1. bilayer of GaSe-type Ga2SSe (S-Ga-Ga-Se from the bottom) on HfS2 in AbC BccB stacking, bottom-up stacking notation, uppercase anions, strained into a commensurate 1×1 cell: optB86b-vdW (remark: not checked against measurements) valence band maximum relative to the vacuum above -6.003 eV, conduction band minimum relative to the vacuum above -5.008 eV
2. an NbOI2-type monolayer of HfOI2, relaxed from a polar start: PBEsol with spin-orbit coupling (remark: not checked against measurements; it has no polar well) valence band maximum relative to the vacuum above (at Γ) -5.537 eV, conduction band minimum relative to the vacuum above (at Γ) -4.464 eV
3. single-layer NbOBr2 with the NbOI2-type structure, +2% uniaxial strain along the halogen-bridged axis, other axis clamped, relaxed from a polar start: HSE06 on r2SCAN+rVV10 geometries (remark: not checked against measurements) valence band maximum relative to the vacuum above (at X) -6.365 eV, conduction band minimum relative to the vacuum above (at Y) -4.618 eV
4. bilayer of H-MoSeTe (Se-Mo-Te from the bottom) on H-MoSeTe (Te-Mo-Se from the bottom) in AbA BaB stacking, site letters run upward through the stack, cations lowercase and anions uppercase: rev-vdW-DF2 with spin-orbit coupling (remark: not checked against measurements) valence band maximum relative to the vacuum above (at Γ) -4.405 eV, share of the valence band maximum on layer 1 from the bottom 50 %, share of the valence band maximum on layer 2 from the bottom 50 %, conduction band minimum relative to the vacuum above (at 0.55 of the way from Γ to K) -3.745 eV, share of the conduction band minimum on layer 1 from the bottom 50 %, share of the conduction band minimum on layer 2 from the bottom 50 %
5. an antiparallel bilayer of GaSe-type InS on ZrSe2 in AbC BaaB stacking, sites lettered from the bottom, anions in capitals, strained to a common lattice: r2SCAN+rVV10 (remark: not checked against measurements) valence band maximum relative to the vacuum above (at Γ) -6.126 eV, share of the valence band maximum on layer 1 from the bottom 100 %, share of the valence band maximum on layer 2 from the bottom 0.00 %, conduction band minimum relative to the vacuum above (at M) -5.199 eV, share of the conduction band minimum on layer 1 from the bottom 99 %, share of the conduction band minimum on layer 2 from the bottom 1 %
6. bilayer of H-WSTe (Te-W-S from the bottom) on H-WSTe (S-W-Te from the bottom) in AbA BcB stacking, site letters run upward through the stack, cations lowercase and anions uppercase: rev-vdW-DF2 with spin-orbit coupling (remark: not checked against measurements) valence band maximum relative to the vacuum above (at Γ) -5.888 eV, share of the valence band maximum on layer 1 from the bottom 44 %, share of the valence band maximum on layer 2 from the bottom 56 %, conduction band minimum relative to the vacuum above (at 0.59 of the way from Γ to K) -4.908 eV, share of the conduction band minimum on layer 1 from the bottom 59 %, share of the conduction band minimum on layer 2 from the bottom 41 %
7. bilayer of SnSSe (Se-Sn-S from the bottom) on SnS2 in AbC AcB stacking, bottom-up stacking notation, uppercase anions, strained into a commensurate 1×1 cell: rev-vdW-DF2 with spin-orbit coupling (remark: not checked against measurements) valence band maximum relative to the vacuum above (at Γ) -6.247 eV, share of the valence band maximum on layer 1 from the bottom 0.00 %, share of the valence band maximum on layer 2 from the bottom 100 %, conduction band minimum relative to the vacuum above (at M) -5.774 eV, share of the conduction band minimum on layer 1 from the bottom 62 %, share of the conduction band minimum on layer 2 from the bottom 38 %
8. bilayer of GaSe-type GaInS2 (S-In-Ga-S from the bottom) on SnSe2 in AbC AccA stacking, bottom-up stacking notation, uppercase anions, strained into a commensurate 1×1 cell: optB86b-vdW (remark: not checked against measurements) valence band maximum relative to the vacuum above -5.687 eV, conduction band minimum relative to the vacuum above -5.042 eV